According to PBEsol+DMFT, SnZnTi [P6₃/mmc, hexagonal] has a largest long-lived d-shell local moment in the paramagnetic state of 0.612 μ_B, an instantaneous d-shell moment (maximum over sites) of 1.788 μ_B and a quasiparticle mass enhancement of 1.485.
According to PBEsol+DMFT, MoHf₄ [C2/m, monoclinic] has a largest long-lived d-shell local moment in the paramagnetic state of 0.119 μ_B, an instantaneous d-shell moment (maximum over sites) of 1.733 μ_B and a quasiparticle mass enhancement of 1.025.
According to PBEsol+DMFT, Ga₉Mn₃Y [C2/m, monoclinic] (+3% uniaxial strain parallel to [001]) has a largest long-lived d-shell local moment in the paramagnetic state of 1.628 μ_B, an instantaneous d-shell moment (maximum over sites) of 2.470 μ_B and a quasiparticle mass enhancement of 2.697.
According to PBEsol+DMFT, NbTe2 [Pa-3] has a largest long-lived d-shell local moment in the paramagnetic state of 1.277 μ_B, an instantaneous d-shell moment (maximum over sites) of 2.099 μ_B and a quasiparticle mass enhancement of 2.372.
According to PBEsol+DMFT, iron diboride (FeB₂) [Pmmn, orthorhombic] has a largest long-lived d-shell local moment in the paramagnetic state of 0.125 μ_B, an instantaneous d-shell moment (maximum over sites) of 1.677 μ_B and a quasiparticle mass enhancement of 1.249.
At the PBEsol+DMFT level, α-CV₂ (-2% uniaxial strain parallel to [100]) shows a largest long-lived d-shell local moment in the paramagnetic state of 0.131 μ_B, an instantaneous d-shell moment (maximum over sites) of 1.789 μ_B and a quasiparticle mass enhancement of 1.218.
According to PBEsol+DMFT, iron(II) telluride (FeTe) [P6₃/mmc, hexagonal] has a largest long-lived d-shell local moment in the paramagnetic state of 2.127 μ_B and an instantaneous d-shell moment (maximum over sites) of 2.504 μ_B.
According to PBEsol+DMFT, W₂NiCoP₄ [P3̄m1, trigonal] (+1.5% shear, axes [0001] and [11̄00]) has a largest long-lived d-shell local moment in the paramagnetic state of 0.082 μ_B, an instantaneous d-shell moment (maximum over sites) of 1.310 μ_B and a quasiparticle mass enhancement of 1.118.
At the PBEsol+DMFT level, Co₂Ru₃ [I4/mmm, tetragonal] (+1.2% uniaxial strain parallel to [001]) shows a largest long-lived d-shell local moment in the paramagnetic state of 0.555 μ_B, an instantaneous d-shell moment (maximum over sites) of 1.588 μ_B and a quasiparticle mass enhancement of 1.663.
According to PBEsol+DMFT, AlW₄Mo₅ [P4/mmm, tetragonal] has a largest long-lived d-shell local moment in the paramagnetic state of 0.178 μ_B, an instantaneous d-shell moment (maximum over sites) of 1.748 μ_B and a quasiparticle mass enhancement of 1.100.
According to PBEsol+DMFT, WNbTaHfSi₂ [Ama2, orthorhombic] has a largest long-lived d-shell local moment in the paramagnetic state of 0.103 μ_B, an instantaneous d-shell moment (maximum over sites) of 1.726 μ_B and a quasiparticle mass enhancement of 1.028.
At the PBEsol+DMFT level, MnCo [P3m1, trigonal] shows a largest long-lived d-shell local moment in the paramagnetic state of 0.576 μ_B, an instantaneous d-shell moment (maximum over sites) of 2.121 μ_B and a quasiparticle mass enhancement of 1.678.
At the PBEsol+DMFT level, ZrWCrC [P-6m2] shows a largest long-lived d-shell local moment in the paramagnetic state of 0.348 μ_B, an instantaneous d-shell moment (maximum over sites) of 1.928 μ_B and a quasiparticle mass enhancement of 1.165.
At the PBEsol+DMFT level, CoPtSr₂Si₂ [P4̄m2, tetragonal] ((001) in-plane biaxial strain of -1.6%) shows a largest long-lived d-shell local moment in the paramagnetic state of 0.151 μ_B, an instantaneous d-shell moment (maximum over sites) of 1.376 μ_B and a quasiparticle mass enhancement of 1.116.
According to PBEsol+DMFT, MnCa₂I₆ [R3̄, rhombohedral] has a largest long-lived d-shell local moment in the paramagnetic state of 4.876 μ_B and an instantaneous d-shell moment (maximum over sites) of 4.888 μ_B.
According to PBEsol+DMFT, CrRuP [Pnma] has a largest long-lived d-shell local moment in the paramagnetic state of 3.175 μ_B and an instantaneous d-shell moment (maximum over sites) of 3.495 μ_B.